Calculated properties

| Crystal | Symmetry | Case | Theory | Remark | Result |
|---|---|---|---|---|---|
| Si(100)-2×1 slab with one NH₂ on every dimer atom on one side of the row and one H on every dimer atom on the other | - | reaction N-H* + Ti(NMe2)4 → N-Ti(NMe2)3* + HNMe2 (first ligand exchange), simulation cell of area 1.18 nm² | HSE06-D3(BJ)//r2SCAN+rVV10 with a ωB97M-V cluster correction | r2SCAN+rVV10 missed its lab check on barriers | activation energy E_a measured from the adsorbed state 0.68 eV; energy of the transition state with respect to the infinitely separated reactants -0.05 eV; E_a,rev (from adsorbed products) 0.66 eV; effective barrier with desorption included (largest climb from any state to a later one along the reaction path) 0.68 eV |
| SiO₂(101) surface (α-cristobalite) bearing 4.9 OH/nm² as single silanols | - | reaction O-SbI2* + H2O → O-SbI(OH)* + HI (co-reactant's ligand exchange; following O-H* + SbI3 → O-SbI2* + HI; the grafted Sb is bonded to one O of the surface), surface supercell of 1.63 nm² | transition-state theory on RPBE//r2SCAN+rVV10 | r2SCAN+rVV10 missed its lab check on barriers; a lower path may exist | base-10 logarithm of the rate constant (s⁻¹) at 300 °C, with the adsorbed state as the initial state 3.8; base-10 logarithm of the rate constant (s⁻¹) at 400 °C, with the adsorbed state as the initial state 4.9 |
| pristine Ni(111) | - | ordered monolayer of the phosphonic acid C11H26NO3P (R-PO(OH)2 → RPO3H* + ½ H2, R = 11-aminoundecyl), 4.81 molecules/nm², 1 per cell | optB88-vdW on rev-vdW-DF2 geometries | not checked against measurements; noisy by about 0.05 eV | bare-surface work function Φ_0 5.39 eV |
| clean GaAs(111)A-2×2 | - | reaction Zn(CH3)2(g) → ZnCH3* + CH3* (dissociative adsorption; ZnCH3 goes to the As atom and CH3 to the Ga atom) at two bonded surface atoms (bare Ga and bare As), 1.66 nm² cell | transition-state theory on r2SCAN+rVV10 | this method missed its lab check on barriers; a lower path may exist | log10 of the gas-surface reaction rate in s⁻¹ per free site at a reactant gas pressure of 1 Torr and 400 °C 3.6; log10 of the gas-surface reaction rate in s⁻¹ per free site at a reactant gas pressure of 1 Torr and 550 °C 3.3; log10 of the gas-surface reaction rate in s⁻¹ per free site at a reactant gas pressure of 1 Torr and 700 °C 3.1; base-10 logarithm of the rate constant (s⁻¹) at 400 °C, with the adsorbed state as the initial state 11.2; base-10 logarithm of the rate constant (s⁻¹) at 550 °C, with the adsorbed state as the initial state 11.4; base-10 logarithm of the rate constant (s⁻¹) at 700 °C, with the adsorbed state as the initial state 11.5 |
| aqueous Al–N oxidation reaction between Br₂ and the Al(OH)₂(H₂O)–NH₂ molecular cluster model of AlN | - | extra explicit H2O: 3, etchant: 1 mol/L, reaction type: multistep oxidation | LC-ωPBE-D3(BJ)/SMD//B3LYP-D4 | this method missed its lab check; includes the metal's uptake of water; the metal may hold too few waters | Gibbs free energy of the reactant complex relative to the separated reactants at 25 °C 24.2 kJ/mol; G(TS1) − G(separated reactants) for N–Br formation at 25 °C 99.1 kJ/mol; Gibbs energy of the first intermediate relative to the separated reactants, with the bond whole and no new group other than water on the metal, 25 °C 38.5 kJ/mol; relative Gibbs free energy of intermediate 2 vs. separated reactants, target bond still intact, no new ligand other than water on the metal after oxidant cleavage, at 25 °C 11.6 kJ/mol; ΔG(separated reactants → product complex) at 25 °C 7.2 kJ/mol |
| O₂* → 2 O* over dmpd-covered Ru(101̄5) at a dmpd density of 1.2 nm⁻² | - | 1.69 nm² cell, dmpd: 2,4-dimethylpentadienyl | harmonic transition-state theory on rev-vdW-DF2 | this method missed its lab check on clean surfaces' barriers | lg(k_rev/s⁻¹) at 300 °C, site-normalised, unit coverages -17.6 |
| the aqueous cleavage of the W-O bond of WO2(OH)-OWO2OH (a cluster model of WO3) by HF2⁻ | - | 2 further explicit waters, etchant at 1 mol/L, a path on which the metal first binds the new group | PBE0-D3(BJ)/SMD//B3LYP-D4 | this method missed its lab check; the change with temperature is unreliable; rough, as its top isn't a saddle; the metal has fewer neighbors than in many solids, so may react far more easily than its film; the metal may hold too few waters; ωB97M-V's barriers on metals are below measured ones; forms with a further bridge, which can be much lower, were left out | log10(k_Eyring/s⁻¹) per bond at 80 °C with 1 mol/L etchant 7.8 |
| van der Waals bilayer of MoSSe in AbA BcB registry with the Se sides of its two Se-Mo-S layers facing each other | - | at 4 GPa vertical pressure, sites listed from the bottom up, capitals for anions | rev-vdW-DF2 with spin-orbit coupling | not checked against measurements | vacuum-aligned VBM at Γ (upper-side vacuum) -5.898 eV; fraction of the VBM probability density in layer 1 from the bottom 44 %; fraction of the VBM probability density in layer 2 from the bottom 56 %; E_CBM(0.55 Γ→K) − E_vac (top side) -4.838 eV; proportion of the conduction-band-edge state localised in layer 1 from the bottom 62 %; proportion of the conduction-band-edge state localised in layer 2 from the bottom 38 % |
| hafnium oxide (HfO₂) | #29 | Ti–vacancy complex (Ti_Hf–v_O), charge -2, spin 1, on the O site with 4 Hf at a mean 2.18 Å, about C1 symmetry, nucleus: O with 2 Hf at 2.04 Å and 1 Ti at 2.19 Å, 2.19 Å from the atom with the most spin | r2SCAN on HSE06 geometries | the electron may be partly the host's own; the sign means little, as η is near 1 | C_Q(¹⁷O) -1.22 MHz |
| In-Ga-O in the amorphous phase (In:Ga at. ratio 1:5) | - | Ga atom (bonded to 4 O; 1.70 Å from the defect) at an O vacancy (charge +2; the missing O was bonded to 3 Ga; nearest metals Ga at 1.7 Å, Ga at 2.1 Å, Ga at 2.2 Å, Ga at 2.5 Å and Ga at 3.3 Å) | LAK on r2SCAN geometries | such values missed their lab check; a learned potential made the glass; the sign means little, as η is near 1 | C_Q(⁷¹Ga) 13.0 MHz |
| amorphous oxide with a metal composition of In:Ga:Zn = 5:1:6 | - | O atom (bonded to 2 In and 1 Zn; 2.99 Å from the defect) at an O vacancy with one H 2.7 Å away (charge -1; as H on metal; the missing O was bonded to 2 In and 2 Zn; the metals nearest to the vacant site are In at 1.7 Å, Zn at 1.9 Å, In at 2.0 Å, Zn at 2.7 Å and Ga at 3.6 Å) | LAK on r2SCAN geometries | such values missed their lab check; a learned potential made the glass; it may ionize in a larger cell; metals trap two of the electrons, and in HSE06 such forms are almost never as stable as charge +1 | nuclear quadrupole coupling constant C_Q of ¹⁷O 3.90 MHz |
| thermal ALD of CuAl on Al/Cu-terminated η2-CuAl(001) (axes b < c < a) from Cu(hfac)(vtms), then AlI3, then H2 | - | doses: 10 Pa for 2 s then 100 Pa for 10 s then 100 Pa for 10 s, with 5 s purges, hfac: hexafluoroacetylacetonate, vtms: vinyltrimethylsilane, SiC5H12 | a mean-field microkinetic model on rev-vdW-DF2 (worse than guessing on published processes) | this model missed its lab check; the precursor already loosens a ligand as it lands; the model has no sink for the precursor's carbon, so any that stays limits growth; saturation is unsure, as dense layers rebuild the surface; no growth of CuAl; that may be false, as this functional puts deposition too far uphill | net growth per cycle of aluminum at a deposition temperature of 400 °C 0.00 atoms/nm²; net growth per cycle of copper at a deposition temperature of 400 °C 0.00 atoms/nm² |
| ordered Hf₀.₅Zr₀.₅O₂ | #7 | Y–vacancy complex (Y_Zr–v_O), O site, CN = 1 Hf + 2 Zr, ⟨d⟩ = 2.11 Å, M = 0 μB (q = +1) and 1 μB (q = 0) | DD-r2SCAN | such values missed their lab check | reorganisation energy λ for q = +1, starting at the q = 0 equilibrium geometry 1.19 eV; Huang-Rhys parameter for charge state +1, from the relaxed geometry of charge state 0 35; effective vibrational quantum ħΩ at charge +1 along the generalized coordinate Q between charge states +1 and 0 28 meV; reorganisation energy λ for q = 0, starting at the q = +1 equilibrium geometry 1.22 eV; Huang-Rhys parameter for charge state 0, from the relaxed geometry of charge state +1 35; effective vibrational quantum ħΩ at charge 0 along the generalized coordinate Q between charge states +1 and 0 30 meV |
| bulk ZnO (P63mc) in which vanadium occupies 2.78% of the zinc positions (impurity density 1.2×10²¹ cm⁻³) | - | without spin-orbit coupling, periodic arrangement of neutral dopant atoms, undoped bulk r2SCAN cell dimensions | TASK on r2SCAN geometries | the same calculation in HSE06 missed its lab check | ε_F − ε_v 3.160 eV; doping-induced increase in optical bandgap 1.226 eV; electron optical mass 0.495 m₀; unscreened Drude plasma energy 1.81 eV |
| V_C near the nitrided SiO₂/4H-SiC interface on the polar faces | - | 3.2 Å into the 4H-SiC from interface 2, the C face, (000-1), of 4H-SiC against nitrided SiO2, at a site bonded to 4 Si | HSE06 | one site in one model; includes a wider rearrangement of the stack; the carrier is trapped on other atoms nearby; involves a charge that breaks a bond of the interface's own; this method missed its lab check | ε(0/-1) − E_VBM, a-SiO₂ 4.79 eV; trap level (0/-1) below E_C of a-SiO₂ 2.69 eV |
| the gas-phase dissociative ionization e⁻ + Se(NMe2)(OH) → Se(OH) + NMe2⁺ (rearranged) + 2 e⁻ | - | - | PBE0-D3(BJ)//ωB97X-D3(BJ) | not checked against measurements | 0 K thermochemical threshold energy 8.07 eV |
| amorphous oxide with a metal composition of In:Ga:Zn = 1:3:6 | - | O atom (bonded to 2 Ga and 2 Zn; 3.15 Å from the defect) at an O vacancy with one H 2.9 Å away (charge -1; as H on metal; the missing O was bonded to 1 Ga and 2 Zn; the metals nearest to the vacant site are Ga at 1.5 Å, Zn at 1.7 Å, Zn at 1.8 Å, Zn at 2.7 Å and Ga at 3.3 Å) | r2SCAN | not checked against measurements; a learned potential made the glass; metals trap two of the electrons, and in HSE06 such forms are almost never as stable as charge +1; without the cell's charged background, about 0.2 eV higher per unit of positive charge; with the core hole its sign may differ | O 1s binding energy shift in the initial-state approximation, relative to the O mean in the pristine film 0.52 eV; O 1s binding energy shift in the initial-state approximation, relative to the same atom without the defect -0.05 eV |
| clean Cu(110) surface after addition of 11.2 Cl/nm² | - | recoil ejection of Cl from the surface, 4.817 eV primary knock-on atom Cl in the topmost position, 2 Cl–Cu bonds to the slab, directed along the normal toward vacuum, 0.72 nm² cell, 0 K, one simulation | r2SCAN molecular dynamics | - | PE gain (t = 10.17 fs) 0.48 eV; PE gain (t = 21.81 fs) 1.33 eV; PE gain (t = 34.98 fs) 2.01 eV; PE gain (t = 49.89 fs) 2.46 eV; PE gain (t = 66.52 fs) 2.77 eV; PE gain (t = 84.66 fs) 3.00 eV |
| InMe3 adsorbed on 4H-SiC(000-1), with one H on each top C atom | - | intact molecule, surface coverage 1.02 nm^-2 | r2SCAN+rVV10 | - | shortest adsorbate-surface In(ads)···H(surf) contact (non-bonded) 2.92 Å |
| amorphous In-Ga-Zn oxide (In:Ga:Zn = 1:4:1) | - | O atom (bonded to 1 Ga and 2 Zn; 1.92 Å from the defect) at interstitial H (charge +1; as a hydroxyl; nearest metals Ga at 2.4 Å, Zn at 2.5 Å, In at 2.6 Å, In at 2.8 Å and Zn at 3.4 Å) | LAK on r2SCAN geometries | such values missed their lab check; a learned potential made the glass | nuclear quadrupole coupling constant C_Q of ¹⁷O -2.63 MHz |
| cubic BN (F-43m) with a 6.25% Si fraction on the N sublattice (5.3×10²¹ cm⁻³) | - | periodically repeated neutral impurity with -43m point symmetry, at the pure host's r2SCAN lattice constants, SOC not included | LAK on r2SCAN geometries | not checked against measurements; another form is close in energy, and other methods may prefer it; its carriers are neither clearly free nor bound; the valence band edge is ill-defined | ΔE_VBM (doped − undoped, lowest sublevel, maj. spin) -0.802 eV; spectral weight of the lowest level of the split valence band edge (majority spin) 56 %; change in energy with doping of the next-to-lowest level split from the top of the valence band, for majority spin 1.888 eV; host VBM character of the second-lowest VBM-derived majority-spin level 37 % |
| hydrolytic cleavage of the indium–nitrogen bond of the InN model compound In(OH)₂(H₂O)-NHIn(OH)₂(H₂O) by H₃O⁺ in aqueous acid | - | 1 M etchant, +3 explicit H2O, hydrolytic cleavage | ωB97M-V/C-PCM//B3LYP-D4 | this method missed its lab check; includes the metal's uptake of water; the metal may hold too few waters; forms with a further bridge, which can be much lower, were left out | Gibbs free energy of the reactant complex relative to the separated reactants at 25 °C -109.1 kJ/mol; TS ΔG relative to infinitely separated reactants, In-N cleavage and H transfer, 25 °C -29.8 kJ/mol; ΔG(separated reactants → product complex) at 25 °C -123.0 kJ/mol |
| the reaction SiH3CH3* → SiH2CH3* + H* on Si-terminated Mo3Si(110) precovered with 17.7 Si per nm² | - | 1.35 nm² cell | harmonic transition-state theory on optB88-vdW//rev-vdW-DF2 | the same calculation in rev-vdW-DF2 missed its lab check on clean surfaces' barriers; the search may have missed a lower arrangement of the layer | log10(k_f/s⁻¹) at 200 °C 3.6; log10(k_f/s⁻¹) at 300 °C 4.9; log10(k_f/s⁻¹) at 400 °C 5.9; log10 of the reactive sticking coefficient at 300 °C -5.8 |
| [In(H₂O)₆]³⁺(aq) + C₆H₁₈N₄(aq) ⇌ [In(C₆H₁₈N₄)(H₂O)₂]³⁺(aq) + 4 H₂O | - | ligand, in any protonation state: triethylenetetramine | ωB97M-V/SMD//B3LYP-D4 with no outer waters | this method missed its lab check; the method's mean absolute error on like measurements is 9.3 log units | log K for binding at 25 °C 33.6; Δ_rG° at 25 °C -191.7 kJ/mol |